| compound | case | method | net spin on all the Al atoms [electrons] | net spin on all the Mg atoms [electrons] | net spin on all the O atoms [electrons] | net spin on all the Y atoms [electrons] |
|---|---|---|---|---|---|---|
| sapphire (aluminum oxide) | Mg–Y defect pair (Mg_{Al}–Y_{Al}), charge +2, spin 3/2, about C1 symmetry | HSE06 | -0.06 | 0.00 | 3.04 | 0.02 |